{"compound": "Ti4AuSiN2", "space_group": "P-6m2", "method": "PBEsol", "density of states within about 0.4 eV of the Fermi level [states/eV per atom]": 0.497}
{"compound": "rhombohedral Co1 Fe3 Nb2", "space_group": "R-3m, #166", "method": "PBEsol", "density of states within about 0.4 eV of the Fermi level [states/eV per atom]": 1.307, "spin polarisation near the Fermi level [%]": 1.51, "largest spin moment on one atom [μB]": 1.022}
{"compound": "trigonal Cl6 K2 Nb1", "space_group": "P-3m1, #164", "method": "r²SCAN+D3(BJ)", "density of states within about 0.4 eV of the Fermi level [states/eV per atom]": 0.744}
{"compound": "Sc5Si3", "space_group": "P63/mcm", "system": "Cu substituting for Si, 1 in 12", "method": "vdW-DF3-opt1", "density of states within about 0.4 eV of the Fermi level [states/eV per atom]": 0.797}
{"compound": "monoclinic C4 Hf1 Sc2 Ta1", "space_group": "P2/m, #10", "system": "neutral Sc-on-Hf antisite (ScHf), 32-atom host supercell", "method": "OFR2", "density of states within about 0.4 eV of the Fermi level [states/eV per atom]": 0.370}
{"compound": "tetragonal Si2 Ta1 Zr2", "space_group": "P4/mbm, #127", "system": "Bi replacing Si (BiSi), 25% Bi substitution", "method": "r²SCAN+SOC", "remark": "doubtful: the average over energy may be far from the value at the Fermi level itself, and can even change the other way", "density of states within about 0.4 eV of the Fermi level [states/eV per atom]": 0.407}
{"compound": "trigonal Ag2 Pt7", "space_group": "P-31m, #162", "system": "Ni replacing Pt (NiPt) (next to 6 Ag and 6 Pt), on 1 of 21 sublattice sites", "method": "PBEsol", "density of states within about 0.4 eV of the Fermi level [states/eV per atom]": 1.151, "spin polarisation near the Fermi level [%]": -6.32}
{"compound": "Co3Si", "space_group": "P63/mmc", "system": "Ge substituting for Si, 1 in 6", "method": "HISS", "density of states within about 0.4 eV of the Fermi level [states/eV per atom]": 0.453}
{"compound": "trigonal Ga5 Ir1 Zr3", "space_group": "P31m, #157", "system": "neutral Ir-on-Zr antisite (IrZr), 27-atom host supercell", "method": "r2SCAN", "density of states within about 0.4 eV of the Fermi level [states/eV per atom]": 0.405}
{"compound": "hexagonal Cu3 Ti1", "space_group": "P6_3/mmc, #194", "system": "Mn replacing Cu (MnCu), on 1 of 18 sublattice sites", "method": "r²SCAN+rVV10", "density of states within about 0.4 eV of the Fermi level [states/eV per atom]": 0.754}
{"compound": "cubic Nb1 Ni5", "space_group": "F-43m, #216", "system": "neutral vacancy on the Ni sublattice (VNi) (6-fold site), 24-atom host supercell", "method": "PBEsol", "density of states within about 0.4 eV of the Fermi level [states/eV per atom]": 1.137}
{"compound": "rhombohedral Ca1 Ni2 O6 Ru1", "space_group": "R3, #146", "system": "In replacing Ru (InRu), on 1 of 4 sublattice sites", "method": "PBEsol", "remark": "doubtful", "density of states within about 0.4 eV of the Fermi level [states/eV per atom]": 0.529, "spin polarisation near the Fermi level [%]": -1.43, "net spin moment of the cell [μB]": 2.292, "largest spin moment on one atom [μB]": 1.059}